Computed values

r²SCAN + SOC gives Cs₂PdI₆ (Fm3̄m) (remark: The undoped crystal's own electrons and holes change the coefficient by 10 μV/K or more up to 10²⁰ per cm³ at 300 K, up to 10²⁰ at 600 K and up to 10²¹ at 900 K, and the second set's often at heavier doping and lower temperature too. Those values, of which some even have their sign reversed, hang on the gap, and on giving electrons and holes the same relaxation time. r2SCAN usually makes a gap too narrow. HSE06 gives these bands a gap of 0.40 eV) an intrinsic carrier conc. (T = 300 K) of 1.6e+19 cm⁻³, an intrinsic carrier conc. (T = 600 K) of 7.2e+19 cm⁻³ and an intrinsic carrier conc. (T = 900 K) of 1.7e+20 cm⁻³. r2SCAN predicts that monoclinic La$_{3}$AsO$_{3}$ (C2/m) (calculated at 300 K) has a κ$_{L}$ along a of 2.1 W/mK, a lattice thermal conductivity κ$_{l}$ in the b direction of 4.0 W/mK and a κ$_{lat}$ (c axis) of 1.8 W/mK. r2SCAN gives CdP2 (Pna21) a P$_{s}$ of 28.6 μC/cm², a ferroelectric switching barrier (upper bound) of 174 meV atom⁻¹, an upper bound to the double-well depth of the polar distortion of 174 meV atom⁻¹, an intrinsic coercive field E$_{c}$ (upper bound) of 64.2 MV/cm and an energy of the nonpolar reference structure relative to the polar phase of 174 meV atom⁻¹. r2SCAN predicts that rhombohedral CaY$_{2}$ZrO$_{6}$ (R3) (calculated at 600 K) has an upper cut-off frequency enclosing 50% of the integrated spectral thermal conductivity κ(ω) of 64 cm⁻¹ and an upper cut-off frequency enclosing 90% of the integrated spectral thermal conductivity κ(ω) of 164 cm⁻¹.